Simulation summary

cubic ThTaN3
functional: r²SCAN
mass density: 11.42 g cm⁻³
decomposition energy ΔEd (compound minus competing phases): 227 meV atom⁻¹
energy of cohesion: 7.14 eV atom⁻¹